Computed values

compound, method, remark, "energy change of the surface reaction, each species adsorbed on its own [eV]"
breakdown of CCHCHCO already adsorbed on ruthenium (10-11) into CHCHC* and CO*, RPBE//rev-vdW-DF2, not checked against measurements, -0.58